CCSD(T)//ωB97X-D3(BJ) run on gaseous PdCp(OH), name: (cyclopentadienyl)(hydroxo)palladium (remark: not checked against measurements; a ground state's spin is unsure) finished: adiabatic IE = 7.30 eV, vertical EA = 1.43 eV, EA_adiab = 1.90 eV
B2GP-PLYP-D3(BJ)//ωB97X-D3(BJ) run on gaseous CoH(iPr-amd), name: (N,N'-diisopropylacetamidinato)hydridocobalt (remark: not checked against measurements; a ground state's spin is unsure) finished: adiabatic IE = 7.38 eV
B2GP-PLYP-D3(BJ)//ωB97X-D3(BJ) run on gaseous Co(SiH3)(CO), name: carbonyl(silyl)cobalt (remark: not checked against measurements) finished: adiabatic IE with rearrangement upon ionization = 7.70 eV
ωB97M-V//ωB97X-D3(BJ) run on gaseous LaH(OiPr), name: hydrido(isopropoxo)lanthanum (remark: not checked against measurements) finished: adiabatic IE = 5.00 eV